Computed values

Pb₂WO₅ [C2/c]
functional: DFT-PBEsol
direction-averaged optical dielectric constant: 8.107
orientationally averaged refractive index in the long-wavelength limit: 2.847

V7Cr [I4/mmm], -1.5% biaxial strain in the (001) plane
functional: DFT-PBEsol
calculated bandgap: 0.0 eV

YIn₅O₉ [Cm]
functional: DFT-r2SCAN
directional harmonic mean hole mass ⟨1/m_h*⟩⁻¹: 1.309 m_e
Γ-point frequency of the computational cell's topmost phonon branch: 638.0 cm⁻¹

Y2O2Te [I4/mmm]
functional: DFT-r2SCAN
C33: 135.1 GPa
C44: 21.41 GPa
Hill-averaged Poisson ratio: 0.289
isotropic aggregate V_P: 4.938 km/s
polycrystalline transverse sound velocity: 2.691 km/s
Θ_D (elastic): 333.7 K

MgRhCuSn [F4̄3m]
functional: rev-vdW-DF2
remark: without LO-TO splitting
highest phonon wavenumber at q = 0 (without LO–TO splitting): 259 cm⁻¹

Ti₃Al₅ [Pmmm]
functional: DFT-PBEsol
calculated bandgap: 0.0 eV

TiCuAl [P4/nmm]
functional: DFT-r2SCAN
average volume per atom: 14 Å³/atom

In2AlGaB2N6 [P1]
functional: DFT (LDA)
effective mass of electrons: 0.37 m_e

Ta₂GeSi₃ [C2]
functional: HSE03+SOC
calculated bandgap: 0.0 eV
lab value: TaGe0.5Si1.5 (alloy): band gap = 0 eV (metallic, no gap)

Ca₂NI [P6₃/mmc]
functional: DFT (LDA)
average volume per atom: 21 Å³/atom

WTiSiC₃ [P3m1]
functional: DFT-PBEsol
calculated bandgap: 0.0 eV

Mo4V2C3 [P31m]
functional: DFT-HSE06
E_form: -0.3 eV atom⁻¹

KSbSe2 [C2/c]
functional: PET-MAD-S 1.6 (machine-learned potential)
lowest zone-centre optic mode frequency (negative when imaginary): 34.61 cm⁻¹
κ_l,avg (300 K): 0.830 W m-1 K-1
mean κ_lat of the monoisotopic crystal at room temperature: 0.835 W m-1 K-1

ZnCd₃STe₃ [P3m1]
functional: TASK
effective mass of electrons: 0.19 m_e

Li2TlPO4 [I-42m], -0.5% uniaxial strain along [100]
functional: LDA+SOC
average volume per atom: 12 Å³/atom

MgSc₂O₄ [R3m]
functional: DFT-r2SCAN
remark: without LO-TO splitting
highest phonon wavenumber at q = 0 (without LO–TO splitting): 681 cm⁻¹